Calculated properties

Calculations on ScAg2 [I4/mmm] with r²SCAN yield a calculated band gap of 0.0 eV.

Calculations on KYS2 [R-3m] (+1.5% biaxial strain in the (0001) plane, other dimensions held) with GGA-PBEsol yield a nearest-neighbor distance averaged over all atoms of 2.863 Å, a distance from sulfur to the closest atom in its first coordination shell of 2.755 Å and a maximum first-shell bond length around sulfur of 2.755 Å.

Calculations on BN [P-6m2] (-1.5% biaxial strain in the (0001) plane) with rev-vdW-DF2 yield an E_strained − E_unstrained of 14.05 meV per atom and an average of the two in-plane principal stresses (tension taken as positive) of -17.41 GPa.

Calculations on RhAgCu2 [P4/mmm] with GGA-PBEsol (remark: without LO-TO splitting) yield a highest phonon wavenumber at q = 0 (without LO–TO splitting) of 246 cm-1.